| Crystal | System | Method | Remark | Relative energy E_rel with the polar configuration as reference [meV per 4-atom cell] |
|---|---|---|---|---|
| single layer of SnS-type SnSe | at +1% biaxial strain, in a form that is relaxed from a start with the two planes slid opposite ways, and the metals close together between the chalcogens, on the polar form's lattice | r2SCAN | not checked against measurements | 165.35 |